When orthorhombic CoHfTiO₅ [Cmc2₁] is calculated with PBE, the maximum magnetic moment on an individual atom is 2.38 μB, the μ_0M_s is 0.00 T and the energy advantage of parallel spin alignment over the best alternative arrangement is -33.6 meV per magnetic atom.
We ran r2SCAN on rhombohedral U₅As₂S₃ [R-3m] (remark: the magnetic order is undecided) and found that its maximum magnetic moment on an individual atom is 2.49 μB, its μ_0M_s is 0.38 T, its abs(P(EF)) is 9 % and its energy advantage of parallel spin alignment over the best alternative arrangement is -4 meV per magnetic atom.
We ran r2SCAN on tetragonal WFe₄Al₃ [I4/mmm] and found that its maximum magnetic moment on an individual atom is 0.72 μB, its μ_0M_s is 0.00 T, its abs(P(EF)) is 0.0 % and its energy advantage of parallel spin alignment over the best alternative arrangement is -4 meV per magnetic atom.
We ran r2SCAN+rVV10 on tetragonal Ba₄Fe₂S₄I₅ [I4/m] and found that its maximum magnetic moment on an individual atom is 3.20 μB and its μ_0M_s is 0.00 T.